Calculations on In6NSb2PAs2 (Cm) with HSE06 hybrid DFT yield an average volume per atom of 27.3 Å³/atom.